Calculated properties

Within LDA, an AuScBaSe₃(010) slab (P2₁/m) (d_slab = 6.1 Å) is found to have an electron affinity (EA) of 3.83 eV.
An As atom occupying a Se lattice site (AsSe) (site 1 of 5) in a sheet of Ga₈Te₃Se₅ (6.67% As substitution) was studied in HSE06 (remark: doubtful), where its electron affinity (EA) equals 5.21 eV.
a SnBi₂FeO₆(010) slab (P2₁/c) (d_slab = 9.0 Å) was studied in GGA-PBEsol, where its electron affinity (EA) equals 4.07 eV.
Within rev-vdW-DF2, a Cr atom occupying a Mo lattice site (CrMo) in a sheet of molybdenum ditelluride (MoTe₂) (substituted fraction x = 1/12) is found to have an electron affinity (EA) of 4.13 eV.
The (11-20) surface of GaSiO3 (P-31m) (7.0 Å film) was studied in GGA-PBEsol, where its electron affinity (EA) equals 4.13 eV.
Within MVS, a B₄PAs₂Sb(11-20) slab (R3m) (d_slab = 3.4 Å) is found to have an electron affinity (EA) of 4.05 eV.
Within rVV10, a freestanding sheet of YPSe₄ (P-1) (1L) is found to have an electron affinity (EA) of 4.76 eV.
Within HSEsol, a freestanding sheet of PbB₂O₃F₂ (P31m) (1L) (remark: doubtful) is found to have an electron affinity (EA) of 6.99 eV.
Within GGA-PBEsol, a titanium dioxide-II(110) slab (d_slab = 3.5 Å) is found to have an electron affinity (EA) of 4.46 eV. Experimentally, TiO2 (phase not stated) has an electron affinity of 4.8 eV (single crystal, (110) face, derived from measured work function minus bulk Fermi level depth, UPS and conductivity).
Within HSE06, a ThNa₂K₂O₄(001) slab (C2/m) (d_slab = 21.3 Å) is found to have an electron affinity (EA) of 0.77 eV.
Within optB88-vdW, a (101) slab of calcium chloride (CaCl₂) (t ≈ 14 Å, outermost Cl atoms replaced with F) is found to have an electron affinity (EA) of 0.58 eV.
The neutral C vacancy (VC) (site 1 of 3) in a sheet of copper(II) tetracyanoborate (CuB₂C₈N₈) (19-atom simulation cell) was studied in HSE06 (remark: doubtful), where its electron affinity (EA) equals 4.96 eV.
a NaO₂Cl(100) slab (C2/c) (d_slab = 14.5 Å) was studied in HSE12, where its electron affinity (EA) equals 1.40 eV.
Within r2SCAN+D3(BJ), a freestanding sheet of Al₂Si₂P₃Br₃ (P31m) (2 ML) (remark: doubtful) is found to have an electron affinity (EA) of 3.78 eV.
an InCuSTe(010) slab (Cc) (d_slab = 4.1 Å) was studied in HSE06, where its electron affinity (EA) equals 3.41 eV.
The (11-20) surface of InScO3 (R3m) (5.1 Å film) was studied in r²SCAN, where its electron affinity (EA) equals 3.78 eV.
Within HISS, a Po atom occupying a Te lattice site (PoTe) in a sheet of Ti₂TeSe₆ (substituted fraction x = 1/5) is found to have an electron affinity (EA) of 4.90 eV.
a NpNaCO₅(100) slab (Pmn2₁) (d_slab = 4.9 Å) was studied in GGA-PBEsol, where its electron affinity (EA) equals 3.09 eV.
Within HISS, a CuLi₄NCl₂(010) slab (Immm) (d_slab = 14.7 Å) is found to have an electron affinity (EA) of 1.31 eV.
Within r2SCAN+rVV10, a CrSc₂H₆(111) slab (Fm-3m) (d_slab = 3.7 Å) is found to have an electron affinity (EA) of 2.30 eV.
Within r²SCAN, an alpha-gallium oxide(0001) slab (R-3c) (d_slab = 4.5 Å) is found to have an electron affinity (EA) of 3.44 eV. Experiment gives Ga2O3 (β) an electron affinity of 4 eV (bulk).
a HgCd₃MgTe₅(010) slab (Cm) (d_slab = 9.2 Å) was studied in GGA-PBEsol, where its electron affinity (EA) equals 3.90 eV.
an Al₂Ga₂AsSb₃(010) slab (Cm) (d_slab = 8.5 Å) was studied in rMS-RPBEl, where its electron affinity (EA) equals 3.89 eV.
The (010) surface of In2AlP3 (Cmc21) (10.5 Å film) was studied in GGA-PBEsol, where its electron affinity (EA) equals 3.95 eV.
a CrTl₂AgCl₆(010) slab (C2/m) (d_slab = 10.3 Å) was studied in HSE06, where its electron affinity (EA) equals 4.47 eV.
The (001) surface of InNbO4 (C2/m) (13.3 Å film) was studied in HSE06, where its electron affinity (EA) equals 4.93 eV.
an InMgCsAs₂(010) slab (C2/m) (d_slab = 4.4 Å) was studied in r²SCAN, where its electron affinity (EA) equals 2.55 eV.
A (010) slab of Hg₄BeTe₅ (≈9-Å-thick layer with the outermost Te substituted by S, indices in the ordered crystal's lattice basis) was studied in HSE06, where its electron affinity (EA) equals 4.53 eV.
Within vdW-DF3-opt1, the (10-11) surface of CaZn2Bi2 (P-3m1) (10.4 Å film) is found to have an electron affinity (EA) of 3.90 eV.
Within HSE06, a Pb₃SSeTe(100) slab (C2/m) (d_slab = 13.0 Å) is found to have an electron affinity (EA) of 3.54 eV.
Within GGA-PBEsol, a Se atom occupying an O lattice site (SeO) (site 2 of 2) in a sheet of Co₂TeO₃Cl₂ (substituted fraction x = 1/12) is found to have an electron affinity (EA) of 5.86 eV.
Within r2SCAN+D3(BJ), a freestanding sheet of Ga₂TeSe (C2/m) (2 ML) is found to have an electron affinity (EA) of 3.92 eV.